Calculations on the reaction S-S + HF → S-F + H-S of one molecule with one S-S bond in glassy GeS₂ (at one 2.02 Å bond picked for a low product and as typical, with the attacked S bonded to 1 S and 1 Ge, and the leaving S to 1 S and 1 Ge at an angle of 105° to the bond) with r2SCAN on r2SCAN+rVV10 geometries (remark: the same calculation in r2SCAN+rVV10 missed its lab check on reaction energies; a learned potential made the glass) yield a Δ_rE relative to the infinitely separated molecule and glass, negative if exoergic of 0.99 eV.